DFT results

GeO₈SiSn₂ [Immm, #71] / GGA-PBEsol / polycrystalline longitudinal sound velocity 7.790 km s⁻¹ / isotropic aggregate V_S 4.289 km s⁻¹ / Debye temperature from elastic constants 652.7 K
Ca2AgGe [Amm2], (010) surface, 5.8 Å film / GGA-PBEsol / average distance from each atom to its closest neighbor 2.853 Å / geometric slab thickness excluding atomic radii 3.720 Å / minimum nearest-neighbour distance 2.643 Å
GaAl4, (001) film, about 12 Å thick ({311} on the underlying cubic axes) / MS2 / calculated E_gap 0.00 eV
CdMgTe₄Zn₂(010) surface [Cm, #8], t_film = 4.4 Å / PBE0@PBE / ionization energy 6.35 eV
AuPd₂Sn₂ [P3m1, #156] / GGA-PBEsol / calculated E_gap 0.00 eV
Bi₂Se₄Zn [R3̄m, #166], 2D form, 1-layer slab / LDA (VWN) / calculated E_gap 0.72 eV
GaMgO₄Sc(112̄0) surface [R3m, #160], t_film = 5.0 Å / GGA-PBE / calculated E_gap 2.95 eV
HfO₈Si₂Sn [P1̄, #2] / GGA-PBE / atomic volume 10.1 A^3/atom
MoSTe [R3m, #160], 2D form, 2-layer stack / LDA (remark: doubtful) / electron affinity 6.05 eV
IrMo₆Pt [Pm3̄, #200], Pb(Pt), substituted fraction x = 1/4 / GGA-PBE (remark: doubtful: the average over energy may be far from the value at the Fermi level itself, and can even change the other way) / density of electronic states g(E) within roughly 0.4 eV on either side of the Fermi level 1.045 states/eV per atom
Ge₂Pr₂Sn [P4/mbm, #127] / r²SCAN (remark: doubtful) / density of electronic states g(E) within roughly 0.4 eV on either side of the Fermi level 1.245 states/eV per atom
C₂CrNb [R3̄m, #166], neutral V(C), 28-atom simulation cell, with respect to the elemental phases / r2SCAN+rVV10 (remark: doubtful: it includes the strain energy of another functional's geometry) / formation energy E_f 0.19 eV
double perovskite strontium zinc tungstate(010) surface [P2₁/c, #14], t_film = 5.6 Å / GGA-PBE / ionization energy 5.35 eV
SnGe2SeTe2 [P3m1], (11-20) surface, 4.2 Å film / LDA / ionization energy 4.75 eV
ordered Zr₀.₅Ti₀.₅O₂(100) surface [I4̄m2, #119], t_film = 7.8 Å / BLYP (remark: doubtful: it includes the strain energy of another functional's geometry) / specific surface energy 0.48 J m-2
CSi₃(110) surface [Imm2, #44], t_film = 9.7 Å / GGA-PBEsol / work function Φ 4.60 eV